Computed values

r²SCAN run on orthorhombic BaPd2In (space group Pnma) finished: volume = 25 Å³ per atom